DFT results

We ran r²SCAN+rVV10 on BaHgGeSe4 (Ama2) and found that its germanium 4p occupation number per atom is 2.3, its selenium 4p occupation number per atom is 4.8 and its VBM-referenced center of mass of the occupied Se 4p partial DOS is -1.95 eV.
When Ra2LaTaO6 (C2/m) is calculated with r²SCAN shifted to the HSE06 gap, the photon energy hν at the 1 per micron onset of direct absorption is 5.23 eV, the calculated offset of the absorption onset above the band gap is 0.24 eV, the photon energy hν at the 10 per micron onset of direct absorption is 5.88 eV, the α_dir(589 nm) is 0.00 per μm and the maximum theoretical PV efficiency for a 0.5-micrometer-thick absorber (direct absorption only) is 0.0 %.
When C26H22CuN4O10 (P-1) is calculated with r²SCAN+rVV10, the elastic stiffness constant C24 is 0.5 GPa, the elastic stiffness constant C25 is 3.3 GPa, the elastic stiffness constant C26 is -1.5 GPa, the elastic stiffness constant C34 is 5.7 GPa, the elastic stiffness constant C35 is -8.1 GPa and the elastic stiffness constant C36 is -1.3 GPa.
When the cobalt manganese selenide Co2MnSe6 (C2/m) is calculated with r²SCAN+rVV10, the partial DOS of Co 3d states at EF per eV and Co atom is 0.56, the partial DOS of Mn 3d states at EF per eV and Mn atom is 0.13 and the partial DOS of Se 4p states at EF per eV and Se atom is 0.34.
When the magnesium chromium phosphide MgCr6P4 (P-6m2) is calculated with DFT-r2SCAN, the magnetization M is 0.00 μ_B/atom.
We ran DFT-r2SCAN on the zirconium zinc carbide Zr2ZnC (Cmcm) (remark: metallic, and in good metals electrons carry most of the heat) and found that its Pugh's ratio B/G is 2.07, its longitudinal elastic wave velocity (vl) is 5.78 km s⁻¹, its shear sound velocity is 3.13 km s⁻¹, its average speed of sound is 3.49 km s⁻¹, its TD is 410 K and its minimum phonon thermal conductivity is 1.0 W m⁻¹ K⁻¹.
When Y3Mg3RhPtCu (P-6) is calculated with DFT-r2SCAN (remark: metallic, and in good metals electrons carry most of the heat), the Pugh's ratio B/G is 3.28, the longitudinal elastic wave velocity (vl) is 4.26 km s⁻¹, the shear sound velocity is 1.98 km s⁻¹, the average speed of sound is 2.23 km s⁻¹, the TD is 241 K and the minimum phonon thermal conductivity is 0.60 W m⁻¹ K⁻¹.
When Hg3HfTe2F6 (P-3m1) is calculated with r²SCAN+rVV10, the tellurium 5p occupation number per atom is 4.3, the VBM-referenced center of mass of the occupied Te 5p partial DOS is -1.44 eV, the fluorine 2p occupation number per atom is 5.6 and the VBM-referenced center of mass of the occupied F 2p partial DOS is -2.50 eV.
When C12H12N2O6 (P-1) is calculated with r²SCAN+rVV10 shifted to the HSE06 gap, the static refractive index n(0) is 1.74, the ε∞ is 3.04, the index of refraction n for 589 nm light is 1.79, the zero-frequency electronic birefringence Δn(0) is 0.441, the birefringence value (Δn) at λ = 589 nm is 0.488 and the constringence is 23.
When MgIn2GeN4 (I-42m) is calculated with DFT-r2SCAN, the VB1–VB2 splitting is 0.00 eV.
We ran DFT-r2SCAN on the magnesium rhodium iridium boride Mg2RhIr5B2 (P4/mbm) and found that its partial DOS of Rh 4d states at EF per eV and Rh atom is 1.57, its partial DOS of Ir 5d states at EF per eV and Ir atom is 0.55 and its partial DOS of B 2p states at EF per eV and B atom is 0.16.
When the Hf-Fe-Al compound HfFe4Al8 (I4/mmm) is calculated with DFT-r2SCAN, the modulus of elasticity in shear is 95.8 GPa, the E-modulus is 231 GPa, the Poisson's ratio (μ) is 0.21, the ρ_calc is 5.64 g/cm^3, the bulk modulus of elasticity is 132 GPa and the universal elastic anisotropy index is 0.34.